Crystal  Symmetry  Case  Theory  Remark  Result
Ta<sub>2</sub>CrFe<sub>2</sub>Ru  C2/m, no. 12  -  SevenNet-l3i5 (machine-learned potential)  doubtful: the cell and its end members may not have kept one structure  mixing energy relative to Ta<sub>2</sub>CrFe<sub>3</sub> and Ta<sub>2</sub>CrRu<sub>3</sub> in the R-3m structure 4.392 meV per atom
In2Ga4AlAs7  R3m  neutral Al-on-Ga antisite (site 1 of 4), 56-atom cell, from the pure elements  DFT (LDA)  doubtful: it includes the strain energy of another functional's geometry  formation energy E<sub>f</sub> -0.33 eV
GdVO<sub>4</sub>(001)  I4<sub>1</sub>/a, no. 88  5.6 Å thick film  HSE12s  -  VBM depth below vacuum 8.55 eV
wolframite-type GaTaO4  P2/c  Pt substituting for Ga, 12.5% Pt  optB88-vdW  -  M<sub>tot</sub> per cell 1 μB; highest spin magnetic moment among all atomic sites 0.519 μB